According to DFT (r2SCAN), monoclinic SrGeO3 (#14) has a n(Ge 4s) per atom summed over filled states of 0.6, a barycentre of the filled part of the Ge 4s band referenced to the valence band edge E_v of -6.53 eV, a n(Ge 4p) per atom summed over filled states of 1.0, a barycentre of the filled part of the Ge 4p band referenced to the valence band edge E_v of -3.53 eV, a n(O 2p) per atom summed over filled states of 5.1 and a barycentre of the filled part of the O 2p band referenced to the valence band edge E_v of -1.72 eV.